Calculated properties

LC-ωPBE-D3(BJ)/SMD//B3LYP-D4 with no outer waters gives the reaction [Bi(H$_2$O)$_8$]³⁺ + C$_2$H$_8$N$_2$ ⇌ [Bi(C$_2$H$_8$N$_2$)(H$_2$O)$_5$]³⁺ + 3 H$_2$O in aqueous solution (ligand, in any protonation state: ethylenediamine) (remark: the same calculation in ωB97M-V/SMD missed its lab check; the method's mean absolute error on like measurements is 8.8 log units) a log10 of the stability constant at 25 °C of 16.5.
hybrid DFT (HSE06) gives an Al$_\text{Hf}$-V$_\text{O}$ pair in o-HfO$_2$ (Pca2$_1$) (lowest-energy configuration for each charge state) (remark: not checked against measurements) a lowest eigenvalue of the elastic dipole tensor in charge state -1, with the Fermi level at the VBM (positive for lattice expansion) of -14.4 eV, a second-largest principal value of the elastic dipole tensor P$_{ij}$ at q = -1 with the Fermi level at the valence band edge (positive sign for expansion) of -10.7 eV and a most positive principal value of the elastic dipole tensor for charge state -1, Fermi level pinned at the VBM (positive for an expansive defect) of 0.1 eV.
hybrid DFT (HSE06) predicts that C interstitial within a freestanding 2H-WS$_2$ monolayer (remark: the same atoms are lower as another defect; such sites, shapes and spins missed their lab check) has a total spin magnetisation (q = 0) of 0.0 μB, a shortest C–W bond length, charge state 0 of 2.02 angstrom, a Q$_B$(C) at q = 0 of -0.74 e, a total spin magnetisation (q = -2) of 0.0 μB, a shortest C–S bond length, charge state -2 of 1.72 angstrom and a Q$_B$(C) at q = -2 of -0.80 e.
r2SCAN ΔSCF predicts that Ti$_\text{Ga}$ in InGaZnO$_4$ (P2/m) (Ga and Zn ordered in rows, charge +1, atom: Zn with 5 O at 1.95 to 2.46 Å, 3.3 Å from the defect) (remark: such values missed their lab check, which had only other elements) has a Zn 2p XPS chemical shift relative to the defect-free host of 0.45 eV, an initial-state contribution to the Zn 2p core-level shift relative to the perfect crystal of 0.48 eV and a screening contribution to the Zn 2p binding-energy shift with respect to the pristine crystal of -0.03 eV.
DFT (r2SCAN) gives Hf on Si's site next to Si on N's site in beta-Si3N4 (P63/m) (charge +3, Cs symmetry) (remark: further local modes may be missing) a smallest bond length r(Si–N) at the defect centre of 1.661 angstrom and a total spin magnetic moment of 0 μB.
r2SCAN-D4//ωB97X-D3(BJ) gives the gas-phase dissociation IrCp(thf) → IrCp + THF (thf: tetrahydrofuran) (remark: not checked against measurements; a ground state's spin is unsure) a BDE(0 K) of 1.24 eV.
ωB97X-D3(BJ) gives gaseous Rh(HCOO)(CO)2 a net dipole moment of 0.24 D.
transition-state theory on HSE06-D3(BJ)//r2SCAN+rVV10 with a CCSD(T) cluster correction gives the etch step (*O)2SiF2 + Cl2(g) → (*O)SiClF2 + *OCl (Cl2 breaking the Si-O back bond; once the site has reacted with 1 HF) on a-SiO$_2$ slab carrying 1.4 free OH per nm² of surface (1.45 nm² slab cell, reaction at the Si with starting bonds of 1.58 and 1.58 Å to F and 1.59 and 1.60 Å to O, of which the 1.59 Å one is cleaved) (remark: r2SCAN+rVV10 missed its lab check on barriers; a lower path may exist; one patch of a glass that a learned potential made; one site of one small amorphous model; the surface is metastable, as it has a lower form) a log10 of the rate of passage through the TS in s⁻¹ per free site from the gas-phase reactant at 1 Torr and 25 °C of -53.3, a log10 of the rate of passage through the TS in s⁻¹ per free site from the gas-phase reactant at 1 Torr and 250 °C of -29.5, a log10 of the rate of passage through the TS in s⁻¹ per free site from the gas-phase reactant at 1 Torr and 600 °C of -16.8, a base-10 logarithm of the first-order rate constant in s⁻¹ for reaction of the adsorbed reactant at 25 °C of -49.5, a base-10 logarithm of the first-order rate constant in s⁻¹ for reaction of the adsorbed reactant at 250 °C of -23.3 and a base-10 logarithm of the first-order rate constant in s⁻¹ for reaction of the adsorbed reactant at 600 °C of -9.3.
r2SCAN+rVV10 predicts that an unsupported 4-cation-layer Hf$_{0.5}$Zr$_{0.5}$O$_2$ (001) slab cleaved from the antipolar Pbca phase (10.0 x 5.2 x 5.1 Å reference cell for hkl, interleaved Hf and Zr planes, uncovered surfaces) (remark: not checked against measurements) has a bond length averaged over cation layer 1 as counted from each of the two surfaces of 2.058 angstrom and a bond length averaged over cation layer 2 as counted from each of the two surfaces of 2.138 angstrom.
ωB97M-V//PBE0-D3(BJ) predicts that the gas-phase reaction Bi(iPr)3 → BiH(iPr)2 + propene (remark: not checked against measurements) has a ΔrH(298 K) of 89.5 kJ/mol, a ΔG (298 K, 1 bar) of 35 kJ/mol, a ΔG (500 K, 1 bar) of -3 kJ/mol and a ΔG (700 K, 1 bar) of -41 kJ/mol.
PW6B95-D3(BJ)//ωB97X-D3(BJ) gives an intermediate of the gas-phase ligand exchange Al(CH3CH(CH3)O)(CH3)2 + BH3 → AlH(CH3CH(CH3)O)(CH3) + BH2CH3 (spin singlet, original and newly formed bonds coexisting) (remark: not checked against measurements) a ΔH(298 K) relative to separated reactants of -134.7 kJ/mol.
r2SCAN with HSE06 band edges predicts that Pd$_\text{i}$ in rutile TiO$_2$ (P4$_2$/mnm) (remark: a lower state may be missing; a charge may not be stable; such peaks were too low in GaN) has a luminescence peak if a centre of charge +3 captures a hole radiatively of 0.86 eV.
HSE06 ΔSCF on r2SCAN+rVV10 geometries predicts that an N atom (in C2H6N; bonded to 2 C, and to Si of the surface) of reacted SiH3(NMe2) (split into SiH3 (on Si) and C2H6N (on Si)) on bare (100)-oriented silicon surface with asymmetric dimers in a primitive (2×2) pattern (surface coverage 0.85 nm⁻²) (remark: its lab check passed, but had no case like this; other products may be lower) has an E$_B$(N 1s) (adsorbate-free surface E$_{vac}$ = 0, calibrated to one experimental line) of 403.22 eV.
r2SCAN+rVV10 predicts that the reaction Al* + 3 F* + Si(CH3)3(OCH3)(g) → Al vacancy + AlF2(OCH3)(g) + SiF(CH3)3(g) at a top Al atom (originally bonded to 3 O and 3 F) on fluorinated α-Al$_2$O$_3$(0001) with 15.3 F/nm² (in-plane supercell area: 1.37 nm2) (remark: this method missed its lab check on which materials etch) has a total reaction energy per atom removed of 4.79 eV.
rev-vdW-DF2 gives the sublimation Al2(C2H6NO)2(Et)4(s) → Al2(C2H6NO)2(Et)4(g) (C2H6NO has SMILES NCC[O-]) (P21/c phase, molecular solid, 2 formula units in each primitive cell) (remark: this method missed its lab check on differences between like compounds; this functional's sublimation energies depend on the pseudopotentials) an electronic sublimation energy (no vibrational corrections) of 152.9 kJ/mol, a subl. enthalpy (298 K) of 148.3 kJ/mol, an energy required to separate the crystal into isolated molecules frozen at their crystal geometry of 168.4 kJ/mol and a ΔE$_{relax}$ (isolated molecule, crystal geometry → optimized geometry) of -15.5 kJ/mol.
optB88-vdW//rev-vdW-DF2 gives dissociation of adsorbed SiBr$_2$I into SiBrI* and Br* on Si-terminated t-WSi$_2$(112) (tetragonal) (remark: not checked against measurements) a surface reaction energy ΔE, each adsorbate in its own cell of -0.44 eV.
HSE06 on r2SCAN+rVV10 geometries predicts that t-Hf$_{0.5}$Zr$_{0.5}$O$_2$:Ca (P42/nmc) with 3.12% Ca on the cation sublattice and 1.56% charge-compensating V_O on the O sublattice (epitaxially strained to the (111) plane of the polar phase at -2% biaxial strain, in its own lowest-energy orientation, single Zr$_{16}$Hf$_{15}$CaO$_{63}$ SQS) (remark: not checked against measurements; the tetragonal cell is distorted, and is tetragonal only on average) has a shift of the highest occupied level from its position in the polar Pca2_1 film, using anion alignment of -0.01 eV and a conduction-band-minimum shift from the polar Pca21 film's value, anion-aligned of 0.35 eV.
HSE06 + Boltzmann transport with a constant mean free path predicts that ZrNiSi (Pnma) (after r2SCAN structural relaxation, unit cell with b < a < c) (remark: the same calculation in r2SCAN missed its lab check) has a low-field Hall coefficient R$_0$ for H ∥ a at T = 295 K of -192 ×10⁻¹⁰ m³/C, a normal Hall coefficient at 295 K (low field along b, negative for n-type conduction) of 49.3 ×10⁻¹⁰ m³/C, an ordinary part of the weak-field Hall coefficient at 295 K for H//c (R$_H$ < 0 if electron-like) of 83.8 ×10⁻¹⁰ m³/C and an ordinary R$_H$ at 295 K (low-field limit, directional average, negative if electron-like) of -19.6 ×10⁻¹⁰ m³/C.
DFT-PBEsol predicts that a single Cu self-diffusion hop by the vacancy mechanism in CuAl (C2/m) (Cu(2a) → Cu(4i) jump, d = 2.54 Å, fractional displacement (0.26, 0, 0.24), 4i site with nearest neighbor Al at 2.38 Å, β = 125°) (remark: not checked against measurements) has a migration energy E$_m$ of 1.61 eV and a reverse migration barrier of 1.47 eV.
HSE06 on r2SCAN geometries gives an O atom (bonded to 1 In, 1 Ga and 2 Zn at 1.89 to 2.24 Å) in amorphous phase of In-Ga-Zn-O with 4:1:1 cation stoichiometry (defect-free, melt-quenched sample 4) (remark: such values missed their lab check; a learned potential made the glass; the sign means little, as η is near 1) a ¹⁷O C_Q of -2.08 MHz.
r2SCAN+rVV10 predicts that a parallel bilayer of H-MoTe2 with its upper layer shifted 1/6 of the cell's long diagonal from AbA AbA stacking (at -2% biaxial strain, sites lettered from the bottom, anions in capitals, AbA BcB is at 1/3) (remark: not checked against measurements) has a ΔE relative to AbA BcB stacking of 47.74 meV per unit cell, a vdW gap d$_{vdW}$ (atomic plane to atomic plane) of 3.996 angstrom and a potential step ΔV (upper minus lower vacuum) of -7.0 mV.
RPBE-D3//r2SCAN+rVV10 gives (benzene)(1,3-cyclohexadiene)ruthenium adsorbed on Si0.5Ge0.5(100)-(2×1), with one H on each dimer atom (coverage 0.82 per nm², reacted: RuC12H15 (with H from the surface, on Si), 3 Ru-C bonds opened) (remark: not checked against measurements; one random arrangement of the alloy; other products may be lower) a reaction energy for chemisorption from the gas, with reaction at the surface (negative = exothermic) of -0.66 eV.
r2SCAN + Kubo-Greenwood on PBEsol geometries gives a random distribution of interstitial hydrogen in Mo (Im$\bar{3}$m) (defect-to-lattice-site ratio 3.0:100, frozen ions, orientationally averaged) (remark: not checked against measurements) a ρ$_{res}$ of 2.7 micro-ohm cm and a ratio of residual resistivity ρ$_0$ to defect content of 0.90 μΩ cm per % of sites.
RPBE//rev-vdW-DF2 predicts that the CHC adsorbate layer on the Si termination of TiSi(210) (axis convention b < c < a) (periodic surface cell of 0.97 square nanometres) (remark: not checked against measurements; the surface itself rearranges; at best metastable in rev-vdW-DF2; lies above a mixture of thinner and denser layers in rev-vdW-DF2) has a ΔE$_f$ per adsorbate at 8.2 nm^-2 vs. CH$_4$(g) and H$_2$(g), mean of 4.13 eV.
hybrid DFT (HSE06) gives an O-vacancy defect with 2 added F near the interface of amorphous SiO$_2$ on amorphous InGaZnO$_4$, model 2 (1.3 angstroms inside the InGaZnO$_4$ (amorphous) from interface 2) (remark: one site in one model) a total spin magnetization in charge state 0 of 0.00 μB.
B3LYP-D4/C-PCM gives TS1 for Si–N bond cleavage in Si(OH)$_3$-NHCH$_3$ (SiCN cluster model) by aqueous OH⁻ (3 further explicit waters, etchant at 1 mol/L, associative path; at this point: Si-O forms and H transfer) a d(Si–N) for the bond to the leaving group of 1.731 angstrom, a modulus of the imaginary frequency ω$_i$ of 147 cm-1, a bond-forming Si–O distance of 2.439 angstrom and an angle between the forming bond and the leaving-group bond of 79 degrees.
RPBE on rescaled rev-vdW-DF2 geometries gives Sb-doped Rh(100) (one substitutional Sb in the topmost layer) (remark: the same calculation in rev-vdW-DF2 missed its lab check on pure metals) a substitution energy E$_{sub}$ with SbH$_3$ gas minus 3/2 H$_2$ as the Sb reservoir and solid Rh as the Rh reservoir of -3.00 eV and a segregation energy E$_{seg}$ with respect to the same type of site at a depth of 3.7 Å (negative if this site is favoured) of -1.68 eV.
DFT (r2SCAN) gives W on Ga's site in CuAu-ordered GaAlAs2 (P-4m2) (an ordered alloy) a Bader charge of the W atom in charge state +1 of 1.00 e.
rev-vdW-DF2 gives dissociation of adsorbed C$_2$H$_4$ into adsorbed CH$_2$CH and an adsorbed H atom on Si-terminated PtSi(011) (axes b < a < c) a stretched C-H bond length in the TS geometry (bond breaking) of 1.82 angstrom, a ν$_{imag}$ of the transition state (magnitude, slab frozen) of 631 cm-1, a net Bader charge of the adsorbate at the transition state of -1.17 e and a zero-point energy correction to the forward activation energy of -0.15 eV.
DFT (r2SCAN) predicts that an O atom (bonded to 1 In, 1 Ga and 1 Zn; 3.09 Å from the defect) at an O vacancy (charge 0; the missing O was bonded to 1 Ga and 2 Zn; nearest metals Zn at 1.5 Å, Ga at 1.6 Å, Zn at 1.8 Å, Zn at 3.4 Å and In at 3.6 Å) in amorphous phase of In-Ga-Zn-O with 1:1:4 cation stoichiometry (remark: such values missed their lab check; a learned potential made the glass) has a ¹⁷O C_Q of -4.06 MHz and a η (EFG) of 0.57.
rev-vdW-DF2//r2SCAN+rVV10 predicts that a neutral As atom on Si's site in H-covered 4H-SiC(0001) (0.98 nm² cell) (remark: r2SCAN+rVV10 missed its lab check; a state is metallic, and so sensitive to the k-mesh) has a segregation energy from the fifth atomic layer to the top atomic layer (negative if favourable) of -0.22 eV, a segregation energy from the fifth atomic layer to the third atomic layer (negative if favourable) of -0.01 eV and a segregation energy from the fifth atomic layer to the top atomic layer, with that site's H gone to the gas as ½ H2 (negative if favourable) of -2.23 eV.
DFT (r2SCAN) predicts that a Ga atom (bonded to 4 O at 1.84 to 1.90 Å) in Ga$_2$O$_3$ (amorphous) (defect-free, melt-quenched sample 1) (remark: such values missed their lab check; a learned potential made the glass) has a ⁷¹Ga NMR quadrupolar coupling parameter C_Q of 15.6 MHz and a η (EFG) of 0.77.